Calculations on GeKSb (#186) with GGA-PBEsol yield an elastic tensor component C33 of 44.10 GPa, an elastic tensor component C44 of 15.69 GPa, a νH of 0.243, a speed of sound (longitudinal, polycrystalline) of 3.552 km s⁻¹, a vt (polycrystal) of 2.069 km s⁻¹ and a Debye temperature derived from elastic moduli of 217.3 K.